Simulation summary

Y₆MnAs₂ in P6̄2m, #189, (101̄0) facet, film 13.5 angstroms in thickness by r2SCAN meta-GGA => vacuum work function 3.10 eV
V₂Mo, (110) thin film, roughly 11 Å in thickness, outermost V sites occupied by Nb by DFT (PBEsol) => vacuum work function 4.73 eV
PtAgBi2 in P-3m1, (11-20) surface, 8.9 Å film by DFT (PBEsol) => vacuum work function 4.39 eV
Ta₃Al, (010) thin film, ca. 10 Å thick, in the ordered crystal's own setting, outermost Al sites occupied by Si by DFT (PBEsol) => vacuum work function 4.44 eV